Q: What does r²SCAN+rVV10 give for the etch step (*O)SiF2(CH3) + HF(g) + H2O(g) → *OH + H2O(g) + SiF3(CH3)(g) (HF breaking the last Si-O back bond, with H2O as the proton's relay) on OH-terminated SiO2(101) (α-cristobalite, single silanols, 4.9 OH nm⁻²) (1.63 nm² surface cell)?
A: The zero-point energy term ΔZPE in the reaction barrier from the adsorbed state is 0.01 eV, the zero-point energy difference, transition state minus isolated reactants is 0.20 eV, the zero-point contribution to the pre-reaction co-adsorption energy of the two molecules is 0.19 eV and the vibrational zero-point energy of the separated products relative to that of the separated reactants is 0.06 eV.